First-principles data

rev-vdW-DF2//r2SCAN+rVV10 gives the removal of one surface atom as SiH2(g) on initially bare Si(100), with buckled dimers (p(2×2)), after adsorbing 5.1 H per nm² (1.18 nm² cell) (remark: not checked against measurements; an upper bound) a removal energy (at the easiest site found, with any ligands taken from the surface) of 5.88 eV.